First-principles data

At the DFT (r2SCAN) level, Mn2Rh5AlB2 (P4/mbm) shows a formation energy of -0.67 eV/atom. At the DFT (r2SCAN) level, Sc5Co2Ga (I4/mcm) shows a formation energy of -0.28 eV/atom. According to r2SCAN+rVV10, Ag2PtI5 (Cm) has a formation energy of -0.20 eV/atom. At the DFT (r2SCAN) level, V4Fe (C2/m) shows a formation energy of -0.03 eV/atom. At the DFT (r2SCAN) level, La2AgF8 (C2/m) shows a formation energy of -3.53 eV/atom. According to DFT (r2SCAN), FeNi2Al3 (P4/mmm) has a formation energy of -0.52 eV/atom. According to r2SCAN+rVV10, CsK2TeCl (Cmcm) has a formation energy of -1.60 eV/atom. At the DFT (r2SCAN) level, Co3RuSb12 (R-3) shows a formation energy of -0.14 eV/atom. At the DFT (r2SCAN) level, Pd5BiSe (P4/mmm) shows a formation energy of -0.22 eV/atom. At the DFT (r2SCAN) level, SrZnPdF6 (P312) shows a formation energy of -2.71 eV/atom. According to r2SCAN+rVV10, Rb3LaU2S6 (C2/m) has a formation energy of -1.90 eV/atom. At the DFT (r2SCAN) level, FrHF3 (P21/c) shows a formation energy of -1.90 eV/atom.